First-principles data

PET-OMAD-S (machine-learned potential) run on BSi2As (I-42d), at 4.5 GPa finished: mean atomic volume = 15.5 Å³ per atom